Simulation summary

Task: estimate the DFT-LDA result for a Pb_In center (6-fold site) in In2BiSe4 [#74] (1 out of 8) (remark: doubtful: it includes the strain energy of another functional's geometry).
Answer: substitution energy 0.1 eV